DFT results

## cassiterite (SnO2), complex formed by an aluminum substitutional on tin and a tantalum substitutional on tin (AlSn–TaSn), charge +1, spin 1/2, about Cs symmetry, nucleus: Sn with 6 O at 2.03 to 2.25 Å, 2.25 Å from the atom with the most spin
HSE06 results
remark: the isotropic part lacks core polarization
isotropic ¹¹⁹Sn hyperfine coupling constant A_iso: 80.7 MHz
¹¹⁹Sn dipolar hyperfine coupling T (A∥ = a_iso + 2T): 5.61 MHz

## Mg3CdTe4 (space group P-43m), Pt on Cd's site, an ordered alloy
DD-RSH-CAM results
upper limit of the stable charge-state range: 1 e
lowest stable defect charge state: -2 e

## Si4O5N2/Si(001) interface, Si atom (bonded to 1 P at 2.29 Å and 3 Si at 2.32 to 2.34 Å; bonded to the added P; 2.3 Å into the Si from the interface) at a Si dangling bond (backed by three Si, a model of the Pb1 centre) with P in place of the Si (charge 0; 0.9 Å into the Si from the interface) in a stack
r²SCAN ΔSCF on HSE06 geometries results
remark: atoms' shifts narrowly missed their lab check; one small model of the interface; the frozen core made Si's shifts 12% too large in test molecules
Si 2p core-level shift relative to the mean binding energy inside defect-free Si: 0.03 eV

## hexagonal Ta2AlC (space group P63/mmc), vacancy-assisted niobium migration, Al-site substitutional–vacancy pair, vacancy also on the Al site
r2SCAN results
remark: this method missed its lab check
Q at fixed vacancy concentration: 1.41 eV